Ti9O17 (P-1), +1% biaxial strain in the (010) plane / r2SCAN / calculated band gap 0.0 eV
Cu2ZnHfS4 (P-42m) / r2SCAN / volume 20 Å³/atom
monoclinic KH₂PO₃S (Cm), under biaxial strain of +2% in the (001) plane / PBEsol (remark: doubtful) / hole mass (harmonic mean over directions) 7.113 m_e
orthorhombic Ba₂AlP₂ (Cmc2₁) / HSE06 / calculated band gap 0.0 eV